crystal; symmetry; method; result
monoclinic Mg6 O9 Ti2; #12; r2SCAN+U; "ρ 3.83 g cm⁻³; formation energy with respect to competing phases 49 meV per atom"
zinc metagermanate ilmenite; -; r2SCAN+U; total magnetic moment per atom 0.00 μB per atom